Compound & Symmetry & Method & Energy of mixing from CsRbH2Cl4 and CsRbH2Br4 in the I422 structure [meV/atom] \\
\hline
monoclinic Br1 Cl3 Cs1 H2 Rb1 & C2 & RPA@r2SCAN & -1.764 \\